First-principles data

adsorbed SiH$_2$F$_2$ on Si-terminated tetragonal MoSi$_2$(112)
functional: r2SCAN+rVV10//rev-vdW-DF2
remark: the same calculation in rev-vdW-DF2 missed its lab check on binding energies
harmonic free energy of adsorption at 10 Pa (200 °C): 0.82 eV
harmonic free energy of adsorption at 10 Pa (300 °C): 1.03 eV
harmonic free energy of adsorption at 10 Pa (400 °C): 1.24 eV

atomic I adsorbed on Si-terminated TaSi2(10-12)
functional: r2SCAN+rVV10//rev-vdW-DF2
remark: the same calculation in rev-vdW-DF2 missed its lab check on binding energies; the surface itself rearranges
harmonic free energy of adsorption at 10 Pa (200 °C): -1.79 eV
harmonic free energy of adsorption at 10 Pa (300 °C): -1.58 eV
harmonic free energy of adsorption at 10 Pa (400 °C): -1.37 eV

Al(N(CH3)2)2Cp adsorbed on Al-terminated Al3Ta(110)
functional: RPBE//rev-vdW-DF2
remark: the same calculation in rev-vdW-DF2 missed its lab check on binding energies
harmonic free energy of adsorption at 10 Pa (200 °C): 0.69 eV
harmonic free energy of adsorption at 10 Pa (300 °C): 1.03 eV
harmonic free energy of adsorption at 10 Pa (400 °C): 1.37 eV

Zn(C$_2$H$_5$)(acac)(ads) on Co(0001), acac: acetylacetonate
functional: rev-vdW-DF2
remark: this method missed its lab check on binding energies; a bond is so stretched that an adsorbate may be little more than its pieces; some starts fell apart, so it may be short-lived
harmonic free energy of adsorption at 10 Pa (200 °C): -0.31 eV
harmonic free energy of adsorption at 10 Pa (300 °C): -0.01 eV
harmonic free energy of adsorption at 10 Pa (400 °C): 0.29 eV

HF/Rh(111) adsorption system
functional: optB88-vdW//rev-vdW-DF2
remark: the same calculation in rev-vdW-DF2 missed its lab check on binding energies
harmonic free energy of adsorption at 10 Pa (200 °C): 0.67 eV
harmonic free energy of adsorption at 10 Pa (300 °C): 0.85 eV
harmonic free energy of adsorption at 10 Pa (400 °C): 1.02 eV

cyclo[CH$_2$CH$_2$CH$_2$CHCH]* on Ni-terminated δ-Ni$_2$Si(100) (b < a < c setting)
functional: optB88-vdW//rev-vdW-DF2
remark: the same calculation in rev-vdW-DF2 missed its lab check on binding energies
harmonic free energy of adsorption at 10 Pa (200 °C): -0.24 eV
harmonic free energy of adsorption at 10 Pa (300 °C): 0.03 eV
harmonic free energy of adsorption at 10 Pa (400 °C): 0.30 eV

TiI4 adsorbed on Si/Ti-terminated Ti5Si3(0001)
functional: r2SCAN+rVV10//rev-vdW-DF2
remark: the same calculation in rev-vdW-DF2 missed its lab check on binding energies; run without spin, with rev-vdW-DF2's change with spin added; the program warned about an electronic state; some starts fell apart, so it may be short-lived
harmonic free energy of adsorption at 10 Pa (200 °C): -2.34 eV
harmonic free energy of adsorption at 10 Pa (300 °C): -2.07 eV
harmonic free energy of adsorption at 10 Pa (400 °C): -1.79 eV

atomic Cl adsorbed on W(110)
functional: optB88-vdW//rev-vdW-DF2
remark: the same calculation in rev-vdW-DF2 missed its lab check on binding energies
harmonic free energy of adsorption at 10 Pa (200 °C): -3.17 eV
harmonic free energy of adsorption at 10 Pa (300 °C): -2.96 eV
harmonic free energy of adsorption at 10 Pa (400 °C): -2.75 eV

CoF$_2$ on Co/Si-terminated CoSi(100)
functional: RPBE//rev-vdW-DF2
remark: the same calculation in rev-vdW-DF2 missed its lab check on binding energies; some starts fell apart, so it may be short-lived
harmonic free energy of adsorption at 10 Pa (200 °C): -0.82 eV
harmonic free energy of adsorption at 10 Pa (300 °C): -0.55 eV
harmonic free energy of adsorption at 10 Pa (400 °C): -0.29 eV

CH$_3$OH/CoSi$_2$(111) (Si-terminated)
functional: optB88-vdW//rev-vdW-DF2
remark: the same calculation in rev-vdW-DF2 missed its lab check on binding energies
harmonic free energy of adsorption at 10 Pa (200 °C): 0.62 eV
harmonic free energy of adsorption at 10 Pa (300 °C): 0.85 eV
harmonic free energy of adsorption at 10 Pa (400 °C): 1.08 eV

Co(EtCp)2 adsorbed on Al/Co-terminated CoAl(110)
functional: rev-vdW-DF2
remark: this method missed its lab check on binding energies
harmonic free energy of adsorption at 10 Pa (200 °C): -0.22 eV
harmonic free energy of adsorption at 10 Pa (300 °C): 0.10 eV
harmonic free energy of adsorption at 10 Pa (400 °C): 0.41 eV

HN(CH3)2 adsorbed on Si-terminated ZrSi2(021) (axes c < a < b)
functional: r2SCAN+rVV10//rev-vdW-DF2
remark: the same calculation in rev-vdW-DF2 missed its lab check on binding energies
harmonic free energy of adsorption at 10 Pa (200 °C): 0.11 eV
harmonic free energy of adsorption at 10 Pa (300 °C): 0.37 eV
harmonic free energy of adsorption at 10 Pa (400 °C): 0.62 eV

adsorbed CH$_4$ on Si-terminated tetragonal WSi$_2$(112)
functional: r2SCAN+rVV10//rev-vdW-DF2
remark: the same calculation in rev-vdW-DF2 missed its lab check on binding energies
harmonic free energy of adsorption at 10 Pa (200 °C): 0.65 eV
harmonic free energy of adsorption at 10 Pa (300 °C): 0.80 eV
harmonic free energy of adsorption at 10 Pa (400 °C): 0.94 eV

TiBr3 adsorbed on Si-terminated TiSi(210) (axes b < c < a)
functional: r2SCAN+rVV10//rev-vdW-DF2
remark: the same calculation in rev-vdW-DF2 missed its lab check on binding energies
harmonic free energy of adsorption at 10 Pa (200 °C): -1.85 eV
harmonic free energy of adsorption at 10 Pa (300 °C): -1.57 eV
harmonic free energy of adsorption at 10 Pa (400 °C): -1.29 eV

CH3C(CH2)OH adsorbed on Ru(10-11)
functional: optB88-vdW//rev-vdW-DF2
remark: the same calculation in rev-vdW-DF2 missed its lab check on binding energies
harmonic free energy of adsorption at 10 Pa (200 °C): -0.32 eV
harmonic free energy of adsorption at 10 Pa (300 °C): -0.04 eV
harmonic free energy of adsorption at 10 Pa (400 °C): 0.24 eV

SiClF3 adsorbed on Si/Ti-terminated C54-TiSi2(131) (axes a < b < c)
functional: optB88-vdW//rev-vdW-DF2
remark: the same calculation in rev-vdW-DF2 missed its lab check on binding energies
harmonic free energy of adsorption at 10 Pa (200 °C): 0.51 eV
harmonic free energy of adsorption at 10 Pa (300 °C): 0.75 eV
harmonic free energy of adsorption at 10 Pa (400 °C): 0.98 eV

AlHBr$_2$/Mo(110) adsorption system
functional: optB88-vdW//rev-vdW-DF2
remark: the same calculation in rev-vdW-DF2 missed its lab check on binding energies; some starts fell apart, so it may be short-lived
harmonic free energy of adsorption at 10 Pa (200 °C): -1.56 eV
harmonic free energy of adsorption at 10 Pa (300 °C): -1.30 eV
harmonic free energy of adsorption at 10 Pa (400 °C): -1.04 eV

MoOCl$_4$/Mo$_5$Si$_3$(110) (Si-terminated)
functional: rev-vdW-DF2
remark: this method missed its lab check on binding energies
harmonic free energy of adsorption at 10 Pa (200 °C): -2.00 eV
harmonic free energy of adsorption at 10 Pa (300 °C): -1.70 eV
harmonic free energy of adsorption at 10 Pa (400 °C): -1.41 eV

HF* on the Si-terminated RhSi(011) surface (MnP structure type, axes b < a < c)
functional: rev-vdW-DF2
remark: this method missed its lab check on binding energies
harmonic free energy of adsorption at 10 Pa (200 °C): 0.62 eV
harmonic free energy of adsorption at 10 Pa (300 °C): 0.81 eV
harmonic free energy of adsorption at 10 Pa (400 °C): 1.00 eV

Al(CH$_3$CH(CH$_2$)CH$_3$)3/IrAl(110) (Al/Ir-terminated)
functional: rev-vdW-DF2
remark: this method missed its lab check on binding energies
harmonic free energy of adsorption at 10 Pa (200 °C): -0.38 eV
harmonic free energy of adsorption at 10 Pa (300 °C): -0.07 eV
harmonic free energy of adsorption at 10 Pa (400 °C): 0.25 eV

IrF$_4$ adsorbed on Si-terminated IrSi(011) (axes b < a < c)
functional: RPBE//rev-vdW-DF2
remark: the same calculation in rev-vdW-DF2 missed its lab check on binding energies; some starts fell apart, so it may be short-lived
harmonic free energy of adsorption at 10 Pa (200 °C): -1.84 eV
harmonic free energy of adsorption at 10 Pa (300 °C): -1.57 eV
harmonic free energy of adsorption at 10 Pa (400 °C): -1.30 eV

cyclo[CH(SiCl3)CHCHCHCH] adsorbed on Si-terminated NbSi2(10-12)
functional: rev-vdW-DF2
remark: this method missed its lab check on binding energies
harmonic free energy of adsorption at 10 Pa (200 °C): 0.12 eV
harmonic free energy of adsorption at 10 Pa (300 °C): 0.43 eV
harmonic free energy of adsorption at 10 Pa (400 °C): 0.73 eV

H2O adsorbed on Ni/Si-terminated NiSi(010) (axes b < a < c)
functional: r2SCAN+rVV10//rev-vdW-DF2
remark: the same calculation in rev-vdW-DF2 missed its lab check on binding energies
harmonic free energy of adsorption at 10 Pa (200 °C): 0.36 eV
harmonic free energy of adsorption at 10 Pa (300 °C): 0.59 eV
harmonic free energy of adsorption at 10 Pa (400 °C): 0.81 eV

RuH2(PF3)4 adsorbed on Al-terminated RuAl(100)
functional: r2SCAN+rVV10//rev-vdW-DF2
remark: the same calculation in rev-vdW-DF2 missed its lab check on binding energies; some starts fell apart, so it may be short-lived
harmonic free energy of adsorption at 10 Pa (200 °C): 0.68 eV
harmonic free energy of adsorption at 10 Pa (300 °C): 0.96 eV
harmonic free energy of adsorption at 10 Pa (400 °C): 1.24 eV

Pt(CH2CHCH2)2 adsorbed on Si-terminated PtSi(011) (axes b < a < c)
functional: rev-vdW-DF2
remark: this method missed its lab check on binding energies
harmonic free energy of adsorption at 10 Pa (200 °C): -2.48 eV
harmonic free energy of adsorption at 10 Pa (300 °C): -2.20 eV
harmonic free energy of adsorption at 10 Pa (400 °C): -1.92 eV

O$_3$/Pt(111) adsorption system
functional: optB88-vdW//rev-vdW-DF2
remark: the same calculation in rev-vdW-DF2 missed its lab check on binding energies
harmonic free energy of adsorption at 10 Pa (200 °C): -0.70 eV
harmonic free energy of adsorption at 10 Pa (300 °C): -0.45 eV
harmonic free energy of adsorption at 10 Pa (400 °C): -0.21 eV

SiH$_3$OH/Mo$_3$Si(110) (Si-terminated)
functional: RPBE//rev-vdW-DF2
remark: the same calculation in rev-vdW-DF2 missed its lab check on binding energies
harmonic free energy of adsorption at 10 Pa (200 °C): 0.35 eV
harmonic free energy of adsorption at 10 Pa (300 °C): 0.62 eV
harmonic free energy of adsorption at 10 Pa (400 °C): 0.89 eV

NHNH/Ir(111) adsorption system
functional: r2SCAN+rVV10//rev-vdW-DF2
remark: the same calculation in rev-vdW-DF2 missed its lab check on binding energies
harmonic free energy of adsorption at 10 Pa (200 °C): -1.09 eV
harmonic free energy of adsorption at 10 Pa (300 °C): -0.83 eV
harmonic free energy of adsorption at 10 Pa (400 °C): -0.57 eV

SiH3OC(CH3)(CHC(CH3)(O)) adsorbed on Ni(111)
functional: rev-vdW-DF2
remark: this method missed its lab check on binding energies; a lower, chelated state may have been missed; some starts fell apart, so it may be short-lived
harmonic free energy of adsorption at 10 Pa (200 °C): 0.50 eV
harmonic free energy of adsorption at 10 Pa (300 °C): 0.77 eV
harmonic free energy of adsorption at 10 Pa (400 °C): 1.03 eV

AlCl2I* on Al/Ni-terminated NiAl(110)
functional: r2SCAN+rVV10//rev-vdW-DF2
remark: the same calculation in rev-vdW-DF2 missed its lab check on binding energies; a pose with a barely broken bond is lower; some starts fell apart, so it may be short-lived
harmonic free energy of adsorption at 10 Pa (200 °C): -0.68 eV
harmonic free energy of adsorption at 10 Pa (300 °C): -0.43 eV
harmonic free energy of adsorption at 10 Pa (400 °C): -0.17 eV

cyclo[CH2CH2CH2CHCH] adsorbed on Al-terminated γ-TiAl(110)
functional: rev-vdW-DF2
remark: this method missed its lab check on binding energies
harmonic free energy of adsorption at 10 Pa (200 °C): 0.65 eV
harmonic free energy of adsorption at 10 Pa (300 °C): 0.89 eV
harmonic free energy of adsorption at 10 Pa (400 °C): 1.13 eV

adsorbed TaBr$_3$ on ε-TaN(10$\bar{1}$1) (N termination)
functional: r2SCAN+rVV10//rev-vdW-DF2
remark: the same calculation in rev-vdW-DF2 missed its lab check on binding energies
harmonic free energy of adsorption at 10 Pa (200 °C): -4.62 eV
harmonic free energy of adsorption at 10 Pa (300 °C): -4.31 eV
harmonic free energy of adsorption at 10 Pa (400 °C): -4.00 eV